| Compound | Space group | Functional | Atomic volume [Å³/atom] |
|---|---|---|---|
| cubic La3NI3 | No. 214 | r²SCAN+rVV10 | 30 |